DFT results

When ordered HfSn₀.₅Ge₀.₅O₄ (No. 71) is calculated with WC, the theoretical energy gap is 1.99 eV.